DFT results

| compound | symmetry | system | method | remark | result | measured |
|---|---|---|---|---|---|---|
| tetragonal AgPbSeF | P4/nmm | (100) surface plane, 6.1 Å film | DFT-HSE06 | - | theoretical smallest valence-to-conduction band gap at the same k-point 1.170 eV | - |
| monoclinic Sn2GeSiO8 | P2/m | neutral V(Si) defect, 48-atom cell | DFT-HSE06 | - | theoretical largest spacing between adjacent energy levels near the Fermi level 1.671 eV; net spin magnetic moment per cell 4 μ_B; largest on-site spin moment 0.660 μ_B | - |
| cubic potassium sodium chromium fluoride (K2NaCrF6) | Fm-3m | (110) surface plane, 11.7 Å film | DFT-HSE06 | - | ⟨dNN⟩ 2.102 Å; geometric slab thickness excluding atomic radii 11.17 Å; min. internuclear distance 1.857 Å | - |
| tetragonal intermetallic Ni8In | I4/mmm | (110) surface plane, 10.7 Å film | DFT (LDA) | doubtful: it includes the strain energy of another functional's geometry | surface energy γ 3.25 J m⁻² | - |
| rhombohedral zinc rhenium fluoride (ZnReF6) | R-3 | - | DFT-PBEsol | - | frequency of the lowest Γ-point optical mode (negative values denote imaginary frequencies) 106.8 1/cm | - |
| orthorhombic Al2Se2Te | Immm | - | DFT-HSE06 | - | mean atomic volume 23.8 A^3/atom | - |
| orthorhombic niobium cobalt boride (NbCoB2) | Pnma | (010) surface plane, 4.7 Å film | DFT (LDA) | doubtful: it includes the strain energy of another functional's geometry | surface energy γ 3.88 J m⁻² | - |
| M-type GdTaO4 | C2/c | V substituting for Ta, 1 in 4 | DFT-HSE06 | - | substitution energy E_sub 1.98 eV | - |
| triclinic gadolinium copper oxide (Gd3CuO6) | P-1 | (110) surface plane, 8.8 Å film | DFT-PBEsol | doubtful: the cells may differ in a second way, such as a distortion that only some of them made, so their differences needn't come from the stated change | surface energy γ 0.89 J m⁻² | - |
| trigonal KCdSbCl6 | P312 | neutral Sb(i) defect, 27-atom cell, from the pure elements | optB88-vdW | doubtful: it includes the strain energy of another functional's geometry | defect formation energy 1.81 eV | - |
| Ir6Al2B | Fm-3m | (111) surface, 18.1 Å film | vdW-DF-cx | - | electronic DOS in a window of about ±0.2 eV centered on the Fermi energy 0.644 states/eV per atom | - |
| trigonal strontium indium phosphide (SrInP) | P3m1 | Zn(In) defect, 1 in 9 | PBEsol+D3 | doubtful | substitution energy E_sub 0.50 eV | - |
| trigonal HfPtS2Se2 | P3m1 | As(Se) defect (next to 3 Pt), 1 in 8 | r2SCAN+rVV10 | doubtful: the moment doesn't fit the electron count, so bands are partly filled on this k-mesh | theoretical E_gap (HOMO-LUMO) 0.000 eV | - |
| TaVW4 | P4/mmm | - | DFT-HSE06 | doubtful: it includes the strain energy of another functional's geometry | formation energy per atom -0.10 eV/atom | - |
| orthorhombic intermetallic Mg5Sc6Al | Cmmm | Ag(Mg) defect (next to 6 Mg and 8 Sc), 1 in 15 | DFT-HSE06 | - | electronic DOS in a window of about ±0.4 eV centered on the Fermi energy 0.677 states/eV per atom | - |
| tetragonal platinum rhodium sulfide (PtRh2S4) | I41/amd | neutral V(S) defect, 28-atom cell, from the pure elements | DFT-PBEsol | - | defect formation energy 2.60 eV | - |
| monoclinic In4Al2B2SbAs7 | Cm | - | DFT-PBEsol | - | formation energy per atom 0.02 eV/atom | - |
| orthorhombic intermetallic La2Ag3CuAl4 | C222 | Sr(La) defect, 1 in 6 | DFT-HSE06 | - | electronic DOS in a window of about ±0.4 eV centered on the Fermi energy 0.464 states/eV per atom | - |
| monoclinic Ge4SeTe3 | Cm | - | GW (G₀W₀@r2SCAN) | - | theoretical largest spacing between adjacent energy levels near the Fermi level 0.528 eV; theoretical E_gap (HOMO-LUMO) 0.528 eV | - |
| TaNbN2 | P-3m1 | neutral N vacancy, 36-atom cell | MS-PBEl | - | electronic DOS in a window of about ±0.4 eV centered on the Fermi energy 0.363 states/eV per atom | - |
| trigonal InAl5As4Sb2 | P3m1 | Sn(Al) defect (site 4 of 5), 1 in 20 | DFT-HSE06 | doubtful | net spin magnetic moment per cell 0.000 μ_B; largest on-site spin moment 0.000 μ_B | - |
| Tl2Au4S3 | Pmmn | Ni substituting for Au (site 2 of 2), 1 in 16 | DFT-r2SCAN | - | theoretical largest spacing between adjacent energy levels near the Fermi level 0.551 eV; theoretical E_gap (HOMO-LUMO) 0.551 eV | undoped Tl2Au4S3 (phase not stated): band gap 1.63 eV (direct) |
| cubic intermetallic VCo | Pm-3m | - | PBEsol+DMFT | - | largest long-lived d-shell local moment in the paramagnetic state 0.822 μ_B; max. instantaneous d moment 1.988 μ_B; mass enhancement m*/m 2.232 | - |
| Ba2ZnAl | R3m | Ga substituting for Al, 1 in 7 | DFT-PBEsol | - | electronic DOS in a window of about ±0.4 eV centered on the Fermi energy 1.112 states/eV per atom | - |